Computed values

When the initial uptake of MoOF4 after the inhibitor bis(dimethylamino)dimethylsilane (100 Pa; a full layer wherever it stays) on bare W(110) versus amorphous Si3N4 with 4.3 NH2 and 4.3 NH per nm² (precursor at 10 Pa) is calculated with transition-state theory on rev-vdW-DF2//r2SCAN+rVV10 (no better than guessing on published processes) (remark: this method missed its lab check on sticking probabilities; first steps on ideal surfaces, not a film's selectivity; one patch of a glass that a learned potential made; the slab has a lower form; this approach missed its lab check on selectivity; uptake on W(110) is rough), the orders of magnitude by which uptake on W(110) is faster than on Si₃N₄ at 250 °C is 0.0, the orders of magnitude by which uptake on W(110) is faster than on Si₃N₄ at 400 °C is -0.2 and the orders of magnitude by which uptake on W(110) is faster than on Si₃N₄ at 550 °C is 0.2.